Compound  Case  Functional  Remark  Lower limit of log10 of the uptake rate on Mo(110) over that on Si3N4 (550 °C)  Upper limit of log10 of the uptake rate on Mo(110) over that on Si3N4 (550 °C)
bare Mo(110) versus amorphous Si3N4 with 4.3 NH2 and 4.3 NH per nm²  initial uptake of MoCl5 after the inhibitor diethyl disulfide (100 Pa; a full layer wherever it stays), precursor at 10 Pa  transition-state theory on rev-vdW-DF2//r2SCAN+rVV10 (no better than guessing on published processes)  this method missed its lab check on sticking probabilities; first steps on ideal surfaces, not a film's selectivity; one patch of a glass that a learned potential made; the limits are for a further step that takes 1 s or no time; the slab has a lower form; this approach missed its lab check on selectivity; uptake on Mo(110) is rough; uptake on Si3N4 may be too high  0.4  1.4